Simulation summary

Q: What does r²SCAN give for a neutral Mo vacancy (next to 6 Se) in a sheet of Mo4Se7S (36-atom cell, from the pure elements) (remark: doubtful: it includes the strain energy of another functional's geometry)?
A: The formation energy is 6.2 eV.

Task: estimate the SCAN result for C10 Ge1 Si12 Sn1 (#38) (remark: doubtful: it includes the strain energy of another functional's geometry).
Answer: formation energy 0.0 eV per atom

Task: estimate the GGA-PBE result for lithium fluoride.
Answer: mean electronic relative permittivity 2.049, long-wavelength refractive index (mean over directions) 1.431 and birefringence (extraordinary less ordinary index) 0.000
In the lab, it shows an electronic permittivity of 1.9 (from n squared) and a refractive index of 1.392 (at 632.8 nm).

Task: estimate the GGA-PBEsol result for C3 Nb1 Ta1 Ti1 (010) (#44) (4.4 Å film).
Answer: mean distance to the nearest neighbour 2.123 Å, distance between the film's outermost nuclei 2.334 Å and shortest distance between two atoms 2.094 Å

Task: estimate the AM05 result for BST 50/50 (#225) (remark: doubtful: the cell and its end members may not have kept one structure).
Answer: energy of mixing from SrTiO3 and BaTiO3 in the Pm-3m structure 7.082 meV/atom

Task: estimate the r²SCAN result for Cs1 F2 K1 (110) (#123) (8.6 Å film).
Answer: surface energy 0.1 J/m²

Q: What does DFT-LDA give for Mo(Ta) in Au3 S2 Ta1 Te2 (#35) (under -0.8% of biaxial strain in the (010) plane (on the ordered crystal's own axes), 1 in 4)?
A: The lattice constant a is 8.106 Å, the lattice constant b is 8.739 Å, the lattice constant c is 5.881 Å, the mean distance from the doped site to its 2 nearest neighbours is 2.281 Å and the change in volume per atom is -0.150 %.

Q: What does GGA-PBE give for a neutral O interstitial in rock-salt ScP (Fm-3m) (32-atom cell, P-rich) (remark: doubtful: it includes the strain energy of another functional's geometry)?
A: The formation energy is -1.1 eV.